First-principles data

Crystal	Space group	Case	Theory	Mean ε_trans [%]
Zn2STe	P3m1	-2.25% uniaxial strain along [1-100]	GGA-PBEsol	0.659
ordered LiTa0.5Nb0.5O3	R-3	[1-100] axis strained uniaxially by +2.4%	GGA-PBE	-0.505
Sc2O3	R-3c	+2% uniaxial strain along [0001]	GGA-PBEsol	-0.494
V5B2Si	I4/mcm	[001] axis strained uniaxially by +1%	r2SCAN meta-GGA	-0.195
zincite (zinc monoxide)	-	[1-100] axis strained uniaxially by -2%	DFT-LDA	0.741
Sc2AlN3	P-3m1	[11-20] axis strained uniaxially by +1%	GGA-PBEsol	-0.206
ordered Mg0.25Cd0.25Zn0.5S	P3m1	[0001] axis strained uniaxially by -3%	GGA-PBE	0.877
Y2Ni3PCl	R3m	[0001] axis strained uniaxially by -2%	GGA-PBE	0.791
IrCo2Ni	P3m1	+1% uniaxial strain along [1-100]	GGA-PBE	-0.286
3R-moly disulfide	R3m	[11-20] axis strained uniaxially by +2.4%	PBE+D3(BJ)	-0.554
tetragonal SrSnO3	I4/mcm	+2.25% uniaxial strain along [001]	GGA-PBEsol	-0.636
SnHfO4	P-42_1m	[110] axis strained uniaxially by -3%	r2SCAN meta-GGA	0.504
GaAlNAs	R3m	[0001] axis strained uniaxially by -0.5%	GGA-PBE	0.129
Al3AsSb2	P3m1	-3% uniaxial strain along [11-20]	GGA-PBE	0.689
PbGe7	P3m1	[1-100] axis strained uniaxially by +1.2%	GGA-PBE	-0.258
BaY2Zr	P-6m2	+1% uniaxial strain along [1-100]	GGA-PBEsol	-0.286